r2SCAN run on CdSnSTe (Cm), at 4.5 GPa finished: volume = 24 Å³ per atom
SOGGA run on AuUSb2 (#129), (001) plane strained biaxially by +3%, remaining dimensions unchanged finished: density of states within about 0.4 eV of the Fermi level = 1.733 states/eV per atom, largest spin moment on one atom = 2.292 μB
PET-OMAD-S (machine-learned potential) run on Al4GaSbAs4 (#44) finished: bulk modulus = 63 GPa
PET-OMat-S (machine-learned potential) run on Mg4FeSTe4 (I-4) finished: formation energy = -0.7 eV per atom
OFR2 run on ReKBr6 (#148) (remark: doubtful: it includes the strain energy of another functional's geometry) finished: formation energy = -0.9 eV per atom
PBEsol run on Sn3Pd2 (#194) finished: elastic constant C33 = 172.7 GPa, elastic constant C44 = 39.56 GPa, Poisson's ratio (Hill average) = 0.355, longitudinal speed of sound in a polycrystal = 4.052 km/s, transverse speed of sound in a polycrystal = 1.920 km/s, elastic Debye temperature = 232.6 K
HSE06 run on Sn3TiO8 (#71), ε_biax = +1% in the (001) plane finished: longest distance from Ti to its first shell of neighbours = 2.021 Å, strain normal to the (001) plane = -0.390 %
PBEsol run on Cu3MoTi4 (#123) finished: volume = 14 Å³ per atom
BEEF-vdW run on Hf3Pb2SrO9 (#65) finished: formation energy = -2.9 eV per atom
r2SCAN run on InAlB2As4 (I-42m) finished: transverse speed of sound in a polycrystal = 3.428 km/s, elastic Debye temperature = 422.4 K
LDA run on Hf3CaSr2O9 (#6) (remark: doubtful) finished: hole mass (harmonic mean over directions) = 2.696 m_e
LDA run on TlCs2Cl5 (#107), uniaxial strain ∥ [110]: +1.5% finished: calculated band gap = 1.7 eV